Simulation summary

formula  space group  system  method  remark  result
Ga3Cu2  P-3m1  in the Cu2Al3 lattice  PBEsol  -  D(E) averaged from about 0.2 eV below to about 0.2 eV above EF 0.362 states/eV per atom
Zn4AuIr2  Cmmm  -  HSE06  -  computed band-gap energy 0.00 eV
PdKNaH2  I4mm  -  PBEsol  -  lowest optical phonon frequency at Γ (imaginary shown as negative) 86.35 1/cm
Al3PAsSb  P3m1  -  PET-OMAD-S (machine-learned potential)  -  volume 23.9 A^3/atom
Ba2NF  R-3m  (0001) biaxial strain, ε∥ = +2.4%, ε⊥ = 0  HSE06  -  computed direct gap Eg,dir 1.912 eV
Zr3SSe3Te2  P3m1  -  rVV10  -  lowest optical phonon frequency at Γ (imaginary shown as negative) 20.64 1/cm
Pt4Ge4TeS3  R3  -  PBEsol  doubtful  ⟨ε∞⟩ 22.08; n∞ (orientational average) 4.699
CuLuO2  P6_3/mmc  -  r2SCAN  -  computed band-gap energy 2.73 eV
barium silicide  P4_332  -  SevenNet-l3i5 (machine-learned potential)  -  lowest optical phonon frequency at Γ (imaginary shown as negative) 51.61 1/cm
Au2RaF6  Immm  -  PBEsol  -  D(E) averaged from about 0.2 eV below to about 0.2 eV above EF 0.178 states/eV per atom
TlWOBr4  C2/m  -  r2SCAN  doubtful: it includes the strain energy of another functional's geometry  heat of formation -1.14 eV per atom
WAs  P4/nmm  -  r2SCAN  -  volume 15.7 A^3/atom
In4YAs5  I-4m2  -  r2SCAN+D3(BJ)-ATM  -  volume 29.2 A^3/atom
In2AlB2As5  Cm  -  HSE06  -  computed band-gap energy 0.92 eV
TaLi7O6  R3  ε_[0001] = +1.2%, uniaxial  PBEsol  -  static relative permittivity 13.3
CdK2SiSe4  I-4  -  r2SCAN  -  computed band-gap energy 2.56 eV
Bi2Se2IBr  Pm  +2.4% uniaxial strain along [001], other dimensions held  LDA  -  E_strained − E_unstrained 2.497 meV atom⁻¹; uniaxial stress (tension positive) 1.090 GPa
K2NiF4-type dirubidium manganese tetrafluoride  -  -  HISS  -  maximum spin magnetic moment on a single atom 4.462 μB
CoCrNb  Imma  -  HSE06  -  volume 12.8 A^3/atom
HgLaS2  Pmma  in the LaAuS2 lattice  r2SCAN  -  D(E) averaged from about 0.2 eV below to about 0.2 eV above EF 0.617 states/eV per atom
AuLaBaS2Se  Cmcm  -  r2SCAN+D4  -  computed direct gap Eg,dir 2.085 eV
zirconium orthogermanate  I4_1md  -  r2SCAN  -  effective mass of electrons 0.40 m_0
SrIn2I4  C2/m  -2.4% biaxial strain in the (010) plane  rVV10  -  E_strained − E_unstrained 3.482 meV atom⁻¹; avg. in-plane stress (+ = tension) -0.573 GPa
SnMgBr6  R-3  ε_biax = -3% in the (0001) plane  HSE06  -  computed direct gap Eg,dir 2.366 eV; E_strained − E_unstrained 6.590 meV atom⁻¹; avg. in-plane stress (+ = tension) -1.300 GPa